With GGA-PBEsol, we obtain for rhombohedral VCr3MgSe8 (R3m) (on the lattice of MgCr3VS8) (remark: doubtful: this method may have relaxed the cell to another structure than the given one) a mean density of states in a window of roughly ±0.4 eV centred on E_F of 0.452 states/eV per atom, a spin polarization ratio near the Fermi energy of -40.82 % and a largest local magnetic moment (spin contribution) of 0.905 μB. Calculations on hexagonal TaMo2TiSe8 (P-6m2) with r²SCAN+rVV10 yield a mean density of states in a window of roughly ±0.4 eV centred on E_F of 0.303 states/eV per atom. Calculations on trigonal GeW4Se10 (P-3m1) (on the lattice of HfW4Se10) with HSE06 yield a mean density of states in a window of roughly ±0.4 eV centred on E_F of 0.292 states/eV per atom. Calculations on monoclinic Al7Ni2Nb2Ta (Cm) (+1% biaxial strain in the (100) plane) with r²SCAN yield a mean density of states in a window of roughly ±0.4 eV centred on E_F of 0.583 states/eV per atom, a strain energy E_s of 2.715 meV per atom and an average of the two in-plane principal stresses (tension taken as positive) of 2.962 GPa. With LDA, we obtain for delta-MoN (P63mc) a mean density of states in a window of roughly ±0.4 eV centred on E_F of 0.402 states/eV per atom. Calculations on orthorhombic W13Ta3 (Amm2) (at 5 GPa) with r²SCAN yield a mean density of states in a window of roughly ±0.4 eV centred on E_F of 0.361 states/eV per atom. With r²SCAN, we obtain for cubic Cu3Cr4LuO12 (Im-3) (remark: doubtful) a mean density of states in a window of roughly ±0.4 eV centred on E_F of 0.362 states/eV per atom, a spin polarization ratio near the Fermi energy of 60.15 % and a largest local magnetic moment (spin contribution) of 1.972 μB. Calculations on monoclinic Sn8PdAgNi4 (C2/m) (-3% biaxial strain in the (001) plane, other dimensions held) with HSE06 yield a mean density of states in a window of roughly ±0.4 eV centred on E_F of 0.250 states/eV per atom, a strain energy E_s of 28.14 meV per atom and an average of the two in-plane principal stresses (tension taken as positive) of -8.350 GPa.